First-principles data

1. TiB2 (P6/mmm), Ru migration by the interstitial mechanism: RPBE on r2SCAN geometries (remark: not checked against measurements) migration barrier (within the (001) plane) 0.32 eV, migration barrier (in all three dimensions) 1.81 eV
2. gas-phase reaction SiH2I2 → SiH2I + I: optB88-vdW//PBE0-D3(BJ) (remark: not checked against measurements) reaction enthalpy at 298 K 282.3 kJ/mol